- Al3InP4 (0.66 µm, 1e15 cm⁻³ doping): golden-rule ionisation rates on PBE orbitals with energies matched to HSE06 electron ionization threshold Eth 3.80 eV
- In4AsP3 (0.5 µm, 1e15 cm⁻³ doping): golden-rule ionisation rates on PBE orbitals with energies matched to HSE06 electron ionization threshold Eth 3.53 eV
- Al4As3Sb (1 µm, 1e15 cm⁻³ doping): golden-rule ionisation rates on PBE orbitals with energies matched to HSE06 electron ionization threshold Eth 3.40 eV
- Al2Ga2As3Sb (1.12 µm, 1e15 cm⁻³ doping): golden-rule ionisation rates on PBE orbitals with energies matched to HSE06 electron ionization threshold Eth 2.95 eV